Tl2LiIrCl6 in I4/m by HSE12s -> second-order elastic constant C13 23.52 GPa, second-order elastic constant C33 24.85 GPa, second-order elastic constant C44 8.13 GPa, Hill-averaged Poisson ratio 0.375, aggregate compressional wave velocity VP 2.499 km s⁻¹, vt (polycrystal) 1.117 km s⁻¹